Calculated properties

optPBE-vdW predicts that Al8 Rh1 Y2 (space group P4/mmm, no. 123) has a density of states within about 0.4 eV of the Fermi level of 0.313 states/eV per atom.
PBEsol predicts that Cd2 O8 Si2 Sn1 (space group C2/m, no. 12) has a calculated widest gap near the Fermi level of 1.093 eV and a calculated gap between filled and empty levels of 1.093 eV.
r²SCAN gives a Ru-for-Ni substitution (RuNi) in δ-Al3Ni2 (1-in-12 replacement) a lattice constant a of 4.018 Å, a lattice constant c of 4.905 Å, a mean distance from the doped site to its 11 nearest neighbours of 2.568 Å and a change in volume per atom of 1.506 %.
r²SCAN gives a Bi-for-As substitution (BiAs) (next to 4 Ga) in As5 B1 Ga2 In2 (space group I-4m2, no. 119) (1-in-25 replacement) a substitution energy of 1.36 eV.